DFT results

| Formula | Space group | System | Method | Remark | Result |
|---|---|---|---|---|---|
| KTbS2 (potassium terbium sulfide) | R-3m | phosphorus incorporated on the sulfur sublattice (P(S)), in the growth limit that most favours this defect | r2SCAN+rVV10 with HSE06 band edges | further charges may be stable | defect formation energy at mid-gap 1.36 eV |
| GeS | Cmcm | - | r2SCAN+rVV10 | - | repeat distance per layer in the bulk 5.42 angstrom; closest interlayer contact distance 3.50 angstrom |
| NdFe3(BO3)4 | R32 | (01-12) surface, ending in half a plane of O over FeB, half a plane of O and O, from the bulk band edges | HSE06 hybrid DFT | 4f levels left out | valence band maximum below the vacuum level 7.47 eV |
| monoclinic HfO2 | P21/c | In on Hf's site next to Si on Hf's site | HSE06 hybrid DFT | - | binding energy (Fermi level in the middle of the gap, positive = bound) 0.35 eV; binding energy (neutral pair from neutral constituents, positive = bound) 0.89 eV |